{"compound": "InZrTaN4", "space_group": "P41, #76", "method": "DFT (r2SCAN)", "net moment [μB/atom]": 0.0}
{"compound": "MgNiFeRuO6", "space_group": "R3, #146", "method": "DFT (r2SCAN)", "bulk modulus [GPa]": 182}
{"compound": "ZrTa5C2", "space_group": "C2/m", "method": "DFT (r2SCAN)", "density [g/cm³]": 13.64, "energy above competing phases [meV/atom]": 51, "cohesive energy [eV/atom]": 8.07, "states at Fermi level [per eV per atom]": 0.46}
{"compound": "K2CuMn2(SH)S3", "space_group": "Cm", "method": "hybrid DFT (HSE06)", "computed band gap [eV]": 3.0}
{"compound": "Ga3VO6", "space_group": "R3, #146", "method": "r2SCAN+U", "density [g/cm³]": 6.03, "energy above competing phases [meV/atom]": 35}
{"compound": "Ti13Mn5Cu6O4", "space_group": "R-3m, #166", "system": "compare: mixture", "method": "RPBE", "volume in RPBE [Å³ per atom]": 13.22, "formation energy in RPBE [eV per atom]": -0.789, "largest moment on an atom in RPBE [μB]": 2.36}
{"compound": "Ni4Co4RhS8", "space_group": "F-43m, #216", "method": "DFT (r2SCAN)", "largest atomic moment [μB]": 1.20, "magnetisation [T]": 0.00, "size of the spin polarisation at Fermi level [%]": 0.00, "lead of parallel spins over the best other order [meV per magnetic atom]": -24}
{"compound": "LaTi4Pd2", "space_group": "P4/nmm, #129", "method": "DFT (r2SCAN)", "remark": "the magnetic order is undecided", "largest atomic moment [μB]": 0.17, "magnetisation [T]": 0.00, "size of the spin polarisation at Fermi level [%]": 0.00, "lead of parallel spins over the best other order [meV per magnetic atom]": -1.5}
{"compound": "NaBeSb", "space_group": "P213, #198", "method": "DFT (r2SCAN)", "energy of formation [eV/atom]": -0.1}
{"compound": "Sc4As3 (10-17)", "space_group": "R-3m, #166", "method": "r2SCAN+rVV10", "work function [eV]": 4.0}
{"compound": "Al2TiO5", "space_group": "C2/c, #15", "method": "DFT (r2SCAN)", "computed least direct gap [eV]": 3.11}
{"compound": "TlAgMoS4", "space_group": "I-4", "method": "hybrid DFT (HSE06)", "computed band gap [eV]": 1.8}
{"compound": "SnMo2O5", "space_group": "P21/c, #14", "method": "r2SCAN+rVV10", "density [g/cm³]": 6.28, "energy above competing phases [meV/atom]": 18, "cohesive energy [eV/atom]": 5.68, "states at Fermi level [per eV per atom]": 0.12}
{"compound": "Sr3(AsO4)2", "space_group": "R-3m, #166", "method": "DFT (r2SCAN)", "bulk modulus [GPa]": 92}
{"compound": "Th3BiSb3 (01-12)", "space_group": "R3c, #161", "method": "r2SCAN+rVV10", "surface energy [J/m2]": 1.2}
{"compound": "AuCr2SbO4", "space_group": "R-3m, #166", "method": "r2SCAN+U+rVV10", "volume [Å³/atom]": 13}
{"compound": "Ba2CaTeO6", "space_group": "Fm-3m", "system": "(100) surface", "method": "r2SCAN+rVV10", "surface energy [J/m2]": 1.4}
{"compound": "K2MgMn2P2F2", "space_group": "I4/mmm", "method": "DFT (r2SCAN)", "computed band gap [eV]": 1.2}
{"compound": "TaFe2As3", "space_group": "Pmc21, #26", "method": "r2SCAN+rVV10", "volume [Å³/atom]": 15}
{"compound": "CaFeAs2", "space_group": "P21/m", "method": "DFT-PBEsol", "shear modulus [GPa]": 46, "Young's modulus [GPa]": 112}
{"compound": "Pt2TeSe4", "space_group": "P-1, #2", "method": "r2SCAN+rVV10", "net moment [μB/atom]": 0.0}
{"compound": "FeCrO3", "space_group": "C2/m, #12", "method": "r2SCAN+U", "shear modulus [GPa]": 62, "Young's modulus [GPa]": 165}
{"compound": "Ni3GaAs3", "space_group": "P-1, #2", "method": "r2SCAN+rVV10", "net moment [μB/atom]": 0.0}
{"compound": "Na3Mn2P3", "space_group": "Cmcm, #63", "method": "DFT (r2SCAN)", "largest atomic moment [μB]": 3.73, "magnetisation [T]": 0.00, "lead of parallel spins over the best other order [meV per magnetic atom]": -249}
{"compound": "BaSrYTaO6", "space_group": "P21", "method": "DFT (r2SCAN)", "shear modulus [GPa]": 75, "Young's modulus [GPa]": 192}
{"compound": "CuBO3", "space_group": "R-3c, #167", "method": "DFT (r2SCAN)", "net moment [μB/atom]": 0.0}
{"compound": "BaMn3FeF11", "space_group": "R3, #146", "method": "DFT (r2SCAN)", "remark": "the magnetic order is undecided", "net moment [μB/atom]": 0.6}
{"compound": "Co4Si3", "space_group": "Pnma, #62", "method": "DFT (r2SCAN)", "volume [Å³/atom]": 10}
{"compound": "CoMn2S3", "space_group": "I-42d, #122", "method": "r2SCAN+rVV10", "density [g/cm³]": 3.71, "energy above competing phases [meV/atom]": 12, "cohesive energy [eV/atom]": 4.41}
{"compound": "Co3Ni", "space_group": "Pmmn, #59", "method": "DFT (r2SCAN)", "bulk modulus [GPa]": 229}
{"compound": "HgThTe2", "space_group": "Fm-3m, #225", "method": "r2SCAN+rVV10", "volume [Å³/atom]": 29}
{"compound": "Cu2VS2", "space_group": "P1", "method": "r2SCAN+rVV10", "density [g/cm³]": 5.27, "energy above competing phases [meV/atom]": 114, "cohesive energy [eV/atom]": 4.50, "states at Fermi level [per eV per atom]": 0.30}